Simulation summary

* AlGaN₆Sc₂Y₂ (C2): PET-OMat-S+D3(BJ) (machine-learned potential) (remark: doubtful: the cell and its end members may not have kept one structure) alloy formation enthalpy from the Imm2 parent compounds YScAlN₃ and YScGaN₃ -3.099 meV per atom